First-principles data

AlMe3 adsorbed on amorphous SiO2 with 4.1 OH per nm², coverage 0.69 per nm², intact; RPBE-D3//r2SCAN+rVV10 (remark: the same calculation in r2SCAN+rVV10 missed its lab check; one small patch, and a learned potential made the glass; counts from the monomer, though the vapour can be largely dimers; the surface is metastable, as it has a lower form; at best metastable, as a reacted form is lower in r2SCAN+rVV10); adsorption energy (negative if bound) -0.88 eV
CHC(O)NC adsorbed on the Ru (10-15) facet; rev-vdW-DF2; minimum adsorbate–surface C–Ru distance 2.05 Å; minimum adsorbate–surface N–Ru distance 2.19 Å; minimum adsorbate–surface O–Ru distance 2.15 Å; longest intra-adsorbate C-N bond length 1.43 Å; carbon–carbon bond length in the adsorbate 1.49 Å; intramolecular C–H bond length of the adsorbed species 1.11 Å
Langmuir–Hinshelwood step Si$_{2}$H$_{6}$* + Cl* → SiH$_{3}$SiH$_{2}$* + HCl* on the Si termination of RhSi(011) (structure type MnP, lattice constants b < a < c); optB88-vdW//rev-vdW-DF2 (remark: not checked against measurements; an adsorbate has partly split); ΔE of reaction with adsorbates at infinite separation 0.30 eV
gas-phase reaction GeCl2(OMe2) → GeCl2 + Me2O; ωB97M(2)//PBE0-D3(BJ) (remark: not checked against measurements); bond dissociation energy at 298 K (as an enthalpy) 66.0 kJ/mol
low-density a-InGaZnO$_{4}$ model with ρ = 5.53 g·cm⁻³, Ga atom (bonded to 4 O; 2.92 Å from the defect) at an O vacancy (charge 0; the missing O was bonded to 2 In and 1 Ga; nearest metals Ga at 1.8 Å, In at 1.8 Å, In at 2.7 Å, Ga at 2.9 Å and Zn at 3.3 Å); HSE06 on r2SCAN geometries (remark: such values missed their lab check; a learned potential made the glass); ⁷¹Ga NMR quadrupolar coupling parameter C_Q 13.4 MHz
gas-phase dissociative ionization e⁻ + SiMe2Cl2 → SiMeCl2⁺ + CH3 + 2 e⁻; CCSD(T)//ωB97X-D3(BJ) (remark: not checked against measurements); thermodynamic threshold energy at 0 K 11.25 eV
BrF$_{2}$⁺ + F + 2e⁻ channel in electron ionization of gaseous BrF$_{3}$; CCSD(T)//ωB97X-D3(BJ) (remark: not checked against measurements); thermodynamic threshold energy at 0 K 12.81 eV
cubic rhodium metal (Rh) in Fm-3m, cubic, Br at a vacancy trap site, nearest neighbors of Br: 12 Rh; r²SCAN (remark: rough, from a coarse k-mesh); relaxation volume ΔV$_{rel}$ 5.6 Å³
interstitial oxygen in amorphous indium gallium zinc oxide (In:Ga:Zn = 1:1:4), at a site where it rests at charge 0 as a peroxide ion, with O bonded to Zn at 1.94 Å, Zn at 1.94 Å, In at 2.54 Å, and O bonded to In at 2.12 Å, Zn at 2.21 Å, Fermi level at the conduction band minimum, against ½O2; HSE06 (relaxed in HSE06) (remark: a learned potential made the glass; not checked against measurements, and a related check on crystals missed; one site in one model; a lower form of another sort isn't counted); E$_{form}$, charge state -1 0.34 eV
pre-reaction complex of the gas-phase reaction CH$_{3}$C(O)OH + Si(OCH$_{3}$)(OSiH$_{3}$)$_{3}$ → Si(OH)(OSiH$_{3}$)$_{3}$ + CH$_{3}$OC(CH$_{3}$)O, singlet; second reactant: a molecular model of a methoxy group; surface modeled: silica; ωB97X-D3(BJ); ΔS with respect to the free reactants at 298 K and 1 bar -192.9 J/(mol K); overall charge on the first reactant's atoms by Hirshfeld (stockholder) partitioning 0.03 e
gaseous TaO2⁻, singlet, anion of: tantalum dioxide; ωB97X-D3(BJ); distance from central Ta to ligand O 1.748 Å; bond angle ∠(O–Ta–O) 110 degrees
khatyrkite (copper dialuminide), Re substituting for Cu (Re$_{\mathrm{Cu}}$); PBEsol (remark: not checked against measurements); formation energy change ΔE$_{form}$ for a -1.5% hydrostatic change in cell volume 69 meV; formation energy change ΔE$_{form}$ for a +1.5% hydrostatic change in cell volume -63 meV; change in defect formation energy at -2% biaxial strain in the (001) plane 167 meV; change in defect formation energy at +2% biaxial strain in the (001) plane -150 meV; strain-induced shift in formation energy, uniaxial stress along [100], ε = -1% 25 meV; strain-induced shift in formation energy, uniaxial stress along [100], ε = +1% -25 meV
single Ni atom on free-standing monolayer 1H-MoSe$_{2}$ with a V_MoSe3 vacancy complex (one Mo and three neighbouring Se, cut from the upper face); r2SCAN+rVV10 (remark: not checked against measurements; the top is a crossing of two electronic states; assumes that the spin changes freely; leaving the opening costs more); penetration barrier from above, relative to the landing site 0.05 eV; out-of-plane diffusion barrier across the sheet from the bottom side, from the landing site 0.10 eV
clean (001)-oriented C54 TiSi$_{2}$ surface, surface Ti atom (bonded to 8 Si, and to Cl and Si of the adsorbate; 0.1 Å above the adsorbate-free surface's top heavy atom; one of 2 alike) beside reacted Si2Cl6 (split into Cl2Si2 (on Si and Ti), 3 × Cl (on Ti) and Cl (on Si and Ti)), adsorbate coverage of 0.64 per nm²; r2SCAN+rVV10 (remark: the thin slab distorts; the surface is metastable, as it has a lower form; other products may be lower); shortest Ti–Si bond 2.57 Å; maximum Ti–Si bond length 3.07 Å; substrate–adsorbate bond distance d(Ti–Cl) 2.32 Å; substrate–adsorbate bond distance d(Ti–Si) 2.89 Å
fluorinated bixbyite In$_{2}$O$_{3}$(111), F areal density 3.4 × 10¹⁴ cm⁻², ligand transfer F* + SiCl4 → Cl* + SiFCl3, which hands Cl to a top In atom (originally bonded to 3 O and 3 F), A = 1.78 nm² per surface cell; RPBE//r2SCAN+rVV10 (remark: r2SCAN+rVV10 missed its lab check on barriers); ΔE‡ relative to the adsorbed state 1.32 eV; E$_{TS}$ − E$_{separated}$ reactants 1.68 eV; activation energy of the reverse reaction, measured from the adsorbed products 1.95 eV; maximum energy climb along the path through desorption, from any state to a later one 1.68 eV
polar orthorhombic (Pca21) Hf0.5Zr0.5O2 with uncompensated vacancies on 3.12% of the O sites, (111) film at -2% biaxial strain, one quasi-random Hf16Zr16O62 cell, single domain, axis 1 the long one and 3 along the polarization as counted from fluorite; LDA (remark: not checked against measurements); piezoelectric constant e$_{33}$ -2.59 C/m2; piezoelectric constant e$_{31}$ -0.98 C/m2; piezoelectric constant e$_{32}$ -1.63 C/m2; piezoelectric constant e$_{15}$ -0.13 C/m2; piezoelectric constant e$_{24}$ 0.75 C/m2
breaking of the Ge-O bond in a cluster model of GeO$_{2}$, Ge(OH)F$_{2}$-OGe(OH)$_{3}$, by aqueous H$_{2}$O$_{2}$ along a pathway that preserves the latter's O-O bond, 3 additional explicit water molecules, 1 M etchant, associative mechanism; r2SCAN-D4/SMD//B3LYP-D4 (remark: this method missed its lab check; the change with temperature is unreliable); log10 of the pseudo-first-order Eyring rate constant per bond in s⁻¹ at 80 °C and 1 mol/L etchant 8.6
otherwise H-saturated Si(001)(2×1), reaction Si3H8(g) → SiH(SiH3)2* + H* (dissociative adsorption) at neighbouring atoms of two dimers in one row (bare Si and bare Si), lateral cell area of 2.36 nm²; transition-state theory on rev-vdW-DF2//r2SCAN+rVV10 (remark: r2SCAN+rVV10 missed its lab check on barriers; the saddle may be that of another motion); log10 r (r in s⁻¹ per free site), from the gas phase at 1 Torr and 600 °C 4.1; log10 r (r in s⁻¹ per free site), from the gas phase at 1 Torr and 800 °C 3.6; log10 r (r in s⁻¹ per free site), from the gas phase at 1 Torr and 1000 °C 3.2
cleavage of the Si–Si bond in the Si cluster model SiH$_{2}$F-SiH$_{3}$ by HF in water, 3 additional explicit water molecules, 1 M etchant, associative mechanism; r2SCAN-D4/SMD//B3LYP-D4 (remark: this method missed its lab check); Gibbs free energy of activation ΔG‡ at 25 °C for the greatest climb from the reactants or any previously reached minimum 78.9 kJ/mol; log10 of the pseudo-first-order Eyring rate constant per bond in s⁻¹ at 25 °C and 1 mol/L etchant -1.0
WCl$_{5}$_ads + AlH$_{2}$_ads → WCl$_{4}$_ads + AlH$_{2}$Cl_ads over W(110); rev-vdW-DF2 (remark: this method puts whole depositions too far uphill); ΔE of reaction with adsorbates at infinite separation -0.89 eV
NH$_{2}$/NH-terminated amorphous Si$_{3}$N$_{4}$ (4.3 NH$_{2}$/nm², 4.3 NH/nm²), Co(CO)3(NO) adsorbed, 1.16 nm² surface unit cell, gas-phase pressure of 10 Pa; transition-state theory on ωB97M-V//r2SCAN+rVV10 (remark: not checked against measurements; its electronic state is in doubt; one patch of a glass that a learned potential made; the reference surface relaxed to a lower form; the slab has a lower form); log10 of the equilibrium fractional coverage by the intact molecule at 250 °C, ignoring reactions -8.0
amorphous Ga-Zn oxide (Ga:Zn = 1:1), O atom (bonded to 1 Ga and 2 Zn; 2.82 Å from the defect) at interstitial H (charge -1; as H on metal; nearest metals Zn at 1.6 Å, Ga at 2.6 Å, Zn at 2.6 Å, Zn at 3.0 Å and Ga at 3.1 Å); r²SCAN (remark: such values missed their lab check; a learned potential made the glass; usually not the lowest form at this charge); ¹⁷O QCC (C_Q) 4.27 MHz; EFG asymmetry parameter η 0.62
clean Si(001)-(2×1), reaction GeH4(g) → GeH3* + H* (dissociative adsorption) at the two atoms of one dimer (bare Ge and bare Ge), lateral cell area of 2.36 nm²; RPBE//r2SCAN+rVV10 (remark: not checked against measurements); reactant adsorption energy (negative if bound) 0.11 eV; energy of reaction, from isolated reactants to product -1.07 eV
OH-terminated amorphous HfO$_{2}$ (6.7 OH nm⁻²), reaction O-H* + HfCp(NMe2)3 → O-Hf(C5H5)(NMe2)2* + HNMe2 (HfCp(NMe2)3 = (cyclopentadienyl)tris(dimethylamido)hafnium) at a full inhibitor layer of iodoethane (bound by EtI → C2H5* + I*; 1.7 per nm²), 1.19 nm² surface unit cell, gas-phase pressure of 10 Pa; transition-state theory on optB88-vdW//r2SCAN+rVV10 (remark: not checked against measurements; a spectator ligand has slipped on or left its metal; from a constrained structure, not a true saddle; one patch of a glass that a learned potential made; with estimated vibrations); log10 of the reverse rate constant in s⁻¹ at 250 °C 6.7